Computed values

| Crystal | Case | Method | Remark | Thermochemical threshold energy at 0 K [eV] |
|---|---|---|---|---|
| the gas-phase dissociative ionization e⁻ + Ti(NMe2)4 → Ti(NMe2)3 + NMe2⁺ (rearranged) + 2 e⁻ | - | r2SCAN-D4//ωB97X-D3(BJ) | not checked against measurements | 9.32 |
| the gas-phase dissociative electron attachment e⁻ + Si(OMe)3(acac) → Si(OMe)2(acac) + OCH3⁻ | acac: acetylacetonato | PBE0-D3(BJ)//ωB97X-D3(BJ) | not checked against measurements | 1.38 |
| gas-phase dissociative electron attachment e⁻ + Te(OiPr)2 → Te(OiPr) + OiPr⁻ | - | PBE0-D3(BJ)//ωB97X-D3(BJ) | not checked against measurements | 0.69 |
| gas-phase dissociative ionization e⁻ + VH(NHMe)3 → V(NHMe)3⁺ + H + 2 e⁻ | - | B2GP-PLYP-D3(BJ)//ωB97X-D3(BJ) | not checked against measurements | 8.44 |